## PbNiSe₂O₆ in Cmc2₁
r2SCAN+U results
1D u_rms(Pb) at 298 K: 0.112 Å
1D u_rms(Ni) at 298 K: 0.085 Å
1D u_rms(Se) at 298 K: 0.087 Å
1D u_rms(O) at 298 K: 0.110 Å

## ZnInGaSe2S2 in C2
r²SCAN results
1D u_rms(Zn) at 298 K: 0.114 Å
1D u_rms(In) at 298 K: 0.107 Å
1D u_rms(Ga) at 298 K: 0.105 Å
1D u_rms(Se) at 298 K: 0.104 Å
1D u_rms(S) at 298 K: 0.106 Å

## KBiO₂ (potassium bismuth oxide) in C2/c
r²SCAN results
1D u_rms(K) at 298 K: 0.126 Å
1D u_rms(Bi) at 298 K: 0.109 Å
1D u_rms(O) at 298 K: 0.123 Å

## ordered Hg₀.₂₅Cd₀.₇₅S in Pmn2₁
r2SCAN+rVV10 results
1D u_rms(Hg) at 298 K: 0.171 Å
1D u_rms(Cd) at 298 K: 0.142 Å
1D u_rms(S) at 298 K: 0.127 Å

## Cr₃Sn₂Se₈ (chromium tin selenide) in C2/m
r²SCAN results
1D u_rms(Cr) at 298 K: 0.089 Å
1D u_rms(Sn) at 298 K: 0.102 Å
1D u_rms(Se) at 298 K: 0.096 Å

## barium gallate in Cc
r²SCAN results
1D u_rms(Ba) at 298 K: 0.111 Å
1D u_rms(Ga) at 298 K: 0.089 Å
1D u_rms(O) at 298 K: 0.107 Å

## BaSrV₄N₈ (barium strontium vanadium nitride) in P3̄1m
r²SCAN results
1D u_rms(Ba) at 298 K: 0.088 Å
1D u_rms(Sr) at 298 K: 0.092 Å
1D u_rms(V) at 298 K: 0.065 Å
1D u_rms(N) at 298 K: 0.088 Å

## Ag2MgSiSe3S in Cm
r²SCAN results
1D u_rms(Ag) at 298 K: 0.196 Å
1D u_rms(Mg) at 298 K: 0.139 Å
1D u_rms(Si) at 298 K: 0.106 Å
1D u_rms(Se) at 298 K: 0.132 Å
1D u_rms(S) at 298 K: 0.127 Å

## FeOsO₄ (iron osmium oxide) in I4₁md
r2SCAN+U results
1D u_rms(Fe) at 298 K: 0.065 Å
1D u_rms(Os) at 298 K: 0.049 Å
1D u_rms(O) at 298 K: 0.071 Å

## Zn₂Si₂SbAs₃ in C2
r²SCAN results
1D u_rms(Zn) at 298 K: 0.105 Å
1D u_rms(Si) at 298 K: 0.085 Å
1D u_rms(Sb) at 298 K: 0.087 Å
1D u_rms(As) at 298 K: 0.086 Å

## BaCuTe₂O₆ in C2/c
r²SCAN results
1D u_rms(Cu) at 298 K: 0.108 Å
1D u_rms(Te) at 298 K: 0.105 Å